[HSE06] CoTiHfSi2 (space group I-4m2) (remark: doubtful: it includes the strain energy of another functional's geometry): formation energy from the elements = -0.25 eV atom⁻¹
[PET-MAD-S 1.6+D3(BJ) (machine-learned potential)] Zn3MgTe4 (space group P-43m): formation energy from the elements = -0.68 eV atom⁻¹
[r²SCAN] GaAuS2 (space group I-42d): formation energy from the elements = -0.46 eV atom⁻¹
[r²SCAN] Ag2CdSiS4 (space group Pmn21): formation energy from the elements = -0.58 eV atom⁻¹